{"compound": "Ir3 Rh1", "space_group": "Fmmm", "method": "r2SCAN meta-GGA", "bulk modulus [GPa]": 356}
{"compound": "Ba3SrO4", "space_group": "Amm2", "method": "MACE-MPA-0 (machine-learned potential)", "bulk modulus [GPa]": 50}
{"compound": "wurtzite CdO", "space_group": "P63mc", "method": "DFT (PBEsol)", "bulk modulus [GPa]": 102, "expt.": "CdO (Fm-3m): bulk modulus 140 GPa"}
{"compound": "rutile-type SiO2", "method": "MACE-MPA-0 (machine-learned potential)", "bulk modulus [GPa]": 281, "expt.": "bulk modulus 300 GPa (stishovite, adiabatic, derived from shock data, shock Hugoniot data)"}
{"compound": "Ga1 In1 Se2", "space_group": "Imm2", "method": "SevenNet-l3i5+D3(BJ) (machine-learned potential)", "bulk modulus [GPa]": 28}
{"compound": "Co1 Ru4 Ta2 Ti3", "space_group": "P4mm", "method": "DFT (PBEsol)", "bulk modulus [GPa]": 240}
{"compound": "Na2LaYTeS3", "space_group": "Pm", "method": "DFT (PBEsol)", "bulk modulus [GPa]": 39}
{"compound": "Rh2 Ti2 Y1", "space_group": "I4/mmm", "method": "DFT (PBEsol)", "bulk modulus [GPa]": 137}
{"compound": "Al2 Ga1 N3 Zr6", "space_group": "C2/m", "method": "r2SCAN meta-GGA", "bulk modulus [GPa]": 147}
{"compound": "Au1 Co1 K2 O4", "space_group": "Amm2", "method": "SevenNet-0+D3(BJ) (machine-learned potential)", "bulk modulus [GPa]": 39}
{"compound": "Ba1 Bi1 Cu1 Se3", "space_group": "P21/m", "method": "MACE-MPA-0+D3(BJ) (machine-learned potential)", "bulk modulus [GPa]": 43}
{"compound": "Al3GaS4I4", "space_group": "Cm", "method": "rVV10", "bulk modulus [GPa]": 21}